monoclinic ZrO2 (space group P21/c), (010) surface, 5.2 Å film by RPBE -> electron affinity 1.0 eV [expt.: ZrO2 (phase not stated): electron affinity = 2.5 eV]
monoclinic GaIn3Se3S (space group Pm), free-standing 2D crystal, N = 3 layers by PBE+D4 (remark: doubtful) -> electron affinity 4.3 eV
CaC2-II (space group C2/c), (010) surface, 6.1 Å film by GGA-PBE -> electron affinity 3.1 eV
wurtzite GaP (space group P63mc), (11-20) surface, 7.7 Å film by HSE06@PBE -> electron affinity 3.5 eV [expt.: GaP (cubic, F-43m): electron affinity = 4 eV]
SnGeHf2O6, free-standing 2D crystal by PBE0@PBE (remark: doubtful) -> electron affinity 1.9 eV
Al2PSb (space group R3m), (11-20) surface, 16.6 Å film by GGA-PBEsol -> electron affinity 4.3 eV
cubic OsSe2(001) (space group Pa-3), 8.9-Å-thick slab by GGA-PBEsol -> electron affinity 4.6 eV
ZrHfO4 (space group I-4m2), (100) surface, 6.0 Å film by revPBE -> electron affinity 2.6 eV
C, substitutional O dopant in a sheet, 1 of 32 replaced by PBE+rVV10L -> electron affinity 3.5 eV
monoclinic Cd5Se2Te3(010) (space group Cm), 4.6-Å-thick slab by GGA-PBE -> electron affinity 3.6 eV
Ge (space group Cmcm), (001) surface, 6.6 Å film, hydrogen-capped by GGA-PBEsol (remark: doubtful: the k-points may have missed a band edge, or a crossing of bands) -> electron affinity 3.7 eV
trigonal Ge2SiC(11-20) (space group P3m1), 8.8-Å-thick slab by r2SCAN+rVV10 -> electron affinity 4.7 eV
monoclinic InAgI4 (space group P2/m), free-standing 2D crystal, N = 2 layers by HSE06 hybrid DFT -> electron affinity 4.8 eV
monoclinic As2Sb2S3Te3(010) (space group C2/m), 4.0-Å-thick slab by GGA-PBE -> electron affinity 3.8 eV
rhombohedral BiSbSe3 (space group R3m), free-standing 2D crystal, N = 3 layers by HSE06 hybrid DFT (remark: doubtful) -> electron affinity 5.1 eV
HfTiO4 (space group P2/c), (001) surface, 7.7 Å film by GGA-PBE -> electron affinity 3.8 eV
karrooite (MgTi2O5) (space group Cmcm), (001) surface, 15.2 Å film by RPBE -> electron affinity 3.6 eV
α-AlLiO2(11-20) (space group R-3m), 7.1-Å-thick slab by GGA-PBEsol -> electron affinity 2.5 eV
TaAlO4, film with its surfaces parallel to the (001) planes, around 10 angstroms thick, outermost oxygen swapped out for selenium by optB88-vdW -> electron affinity 5.0 eV
rhombohedral AlYO3(11-20) (space group R-3c), 10.6-Å-thick slab by HSE06@PBE -> electron affinity 2.1 eV
trigonal In2NP(11-20) (space group P3m1), 3.9-Å-thick slab by LAK -> electron affinity 3.7 eV
ScAlN2 (space group P3m1), (11-20) surface, 6.7 Å film by WC -> electron affinity 1.8 eV
In2TeSe (space group Pmn21), sheet, 2 layers by HSEsol -> electron affinity 4.2 eV
Cd3SSeTe (space group Imm2), (100) surface, 8.9 Å film by HSE06 hybrid DFT -> electron affinity 4.0 eV